MgCd4Se2Te3 (space group Cm, no. 8), neutral vacant Se site (Va(Se)) (site 2 of 2), 30-atom cell, from the pure elements by r2SCAN+rVV10 (remark: doubtful: it includes the strain energy of another functional's geometry) => energy of formation 3.31 eV
InGa2Al3Sb6 (space group Pm, no. 6), neutral vacant Ga site (Va(Ga)) (site 1 of 2), 48-atom cell by r²SCAN => theoretical widest gap in the density of states around EF 0.875 eV, theoretical E_gap (HOMO-LUMO) 0.000 eV
lutetium pyrogermanate (110) surface (space group C2/m, no. 12), 10.7 Å film by HSE => valence band maximum below the vacuum level 7.94 eV
Ca4MgIn3 (space group R-3m, no. 166) by r2SCAN+SOC (remark: doubtful: it includes the strain energy of another functional's geometry) => formation energy -0.48 eV/atom